Q: What does Boltzmann equation in r2SCAN+rVV10 give for CaAs2P (space group P-1) (remark: without scattering by electrons)?
A: The κL,max/κL,min at 300 K (r2SCAN, BTE) is 1.80, the lattice contribution to the thermal conductivity along the least conducting axis at 300 K, calculated by solving the BTE with the r²SCAN functional is 2.62 W/m·K and the direction-averaged lattice thermal conductivity κL at 300 K from dispersion-corrected r2SCAN is 3.52 W/m·K.